Computed values

- rhombohedral BeCdSSe in R3m, no. 160, (11-20) surface, 5.8 Å thick layer: PBE+D3(BJ) (remark: doubtful: it includes the strain energy of another functional's geometry) surface energy 0.69 J/m2
- monoclinic Mg4ZnS5 in C2/m, no. 12, (100) surface, 10.6 Å thick layer: PET-MAD-S 1.6 (machine-learned potential) surface energy 1.26 J/m2
- rhombohedral LiCdO2 in R-3m, no. 166, (11-20) surface, 6.4 Å thick layer: MACE-MPA-0 (machine-learned potential) surface energy 0.77 J/m2
- cubic Ag3Zn in Pm-3m, no. 221, (111) surface, 9.2 Å thick layer: PET-MAD-S 1.6 (machine-learned potential) surface energy 0.89 J/m2
- B2 NiAl in Pm-3m, (110) surface, 6.1 Å film: SevenNet-l3i5 (machine-learned potential) surface energy 1.52 J/m2
- monoclinic Al4GeO8 in C2/m, no. 12, (001) surface, 22.8 Å thick layer: LDA (remark: doubtful: it includes the strain energy of another functional's geometry) surface energy 1.89 J/m2
- trigonal MgZnO2 in P3m1, no. 156, (11-20) surface, 8.2 Å thick layer: MACE-MPA-0+D3(BJ) (machine-learned potential) surface energy 1.48 J/m2
- CoCuAl in F-43m, (110) surface, 3.9 Å film: EAM (force field) surface energy 1.19 J/m2
- LuInO3 in C2/m, (100) surface, 11.7 Å film: PBE+D4 (remark: doubtful: it includes the strain energy of another functional's geometry) surface energy 1.15 J/m2
- ZrTiO4 in C2, (100) surface, 9.7 Å film: PBE (remark: doubtful: it includes the strain energy of another functional's geometry) surface energy 0.85 J/m2
- orthorhombic CuSbS2 in Pnma, no. 62, (100) surface, 15.0 Å thick layer: PBE+D3(BJ) (remark: doubtful: it includes the strain energy of another functional's geometry) surface energy 0.69 J/m2
- rhombohedral PbCdTe2 in R-3m, no. 166, (11-20) surface, 4.5 Å thick layer: LDA surface energy 0.27 J/m2
- tetragonal GaAl2As3 in I-4m2, no. 119, (100) surface, 10.0 Å thick layer: r2SCAN (remark: doubtful: it includes the strain energy of another functional's geometry) surface energy 0.83 J/m2
- tetragonal Fe4Co in I4/mmm, no. 139, (001) surface, 7.0 Å thick layer: MACE-MPA-0 (machine-learned potential) surface energy 2.67 J/m2
- AuCu3 in R-3m, (11-20) surface, 4.0 Å film: PBEsol surface energy 1.50 J/m2
- monoclinic ZrTiN2 in C2/m, no. 12, (010) surface, 4.7 Å thick layer: PET-OMat-S (machine-learned potential) surface energy 2.49 J/m2
- orthorhombic CoNiSi2 in Pmm2, no. 25, (110) surface, 4.3 Å thick layer: r2SCAN (remark: doubtful: it includes the strain energy of another functional's geometry) surface energy 1.39 J/m2
- orthorhombic TaWSi4 in Cmmm, no. 65, (010) surface, 11.9 Å thick layer: MACE-MPA-0 (machine-learned potential) surface energy 2.03 J/m2
- rhombohedral Hg5SSe2Te2 in R3m, no. 160, (11-20) surface, 6.6 Å thick layer: PBEsol surface energy 0.19 J/m2
- C54 TiGe2 in Fddd, (001) surface, 13.1 Å film: PBEsol surface energy 1.76 J/m2
- zircon-type BiVO4, (110) surface, 10.5 Å thick layer: SevenNet-0 (machine-learned potential) surface energy 0.46 J/m2
- hcp Cs, (0001) surface, 8.8 Å thick layer: PBEsol (remark: doubtful: it includes the strain energy of another functional's geometry) surface energy 0.07 J/m2
- tetragonal MgNb2O6 in P-421m, no. 113, (100) surface, 7.1 Å thick layer: SevenNet-l3i5 (machine-learned potential) surface energy 0.86 J/m2
- ε-Cu3Sb, (100) surface, 8.6 Å thick layer: MACE-MPA-0 (machine-learned potential) surface energy 0.75 J/m2
- monoclinic CaPbF4 in P21/m, no. 11, (010) surface, 7.5 Å thick layer: PET-MAD-S 1.6 (machine-learned potential) surface energy 0.49 J/m2
- orthorhombic Mg3Cu5 in Amm2, no. 38, (010) surface, 17.9 Å thick layer: EAM (force field) surface energy 1.27 J/m2
- orthorhombic GaNbO4 in Cmmm, no. 65, (010) surface, 6.7 Å thick layer: MACE-MPA-0 (machine-learned potential) surface energy 0.24 J/m2
- rhombohedral MgCdSe2 in R3m, no. 160, (11-20) surface, 8.5 Å thick layer: r2SCAN (remark: doubtful: it includes the strain energy of another functional's geometry) surface energy 0.44 J/m2
- monoclinic CoNiCu in C2/m, no. 12, (100) surface, 12.2 Å thick layer: PBE (remark: doubtful: it includes the strain energy of another functional's geometry) surface energy 2.13 J/m2
- rhombohedral In3GaP4 in R3m, no. 160, (11-20) surface, 10.2 Å thick layer: PET-OMat-S (machine-learned potential) surface energy 0.57 J/m2
- rhombohedral In2AsSb in R-3m, no. 166, (11-20) surface, 8.3 Å thick layer: PBE surface energy 0.40 J/m2
- rhombohedral Cd5S2SeTe2 in R3m, no. 160, (11-20) surface, 8.7 Å thick layer: PBE (remark: doubtful: it includes the strain energy of another functional's geometry) surface energy 0.19 J/m2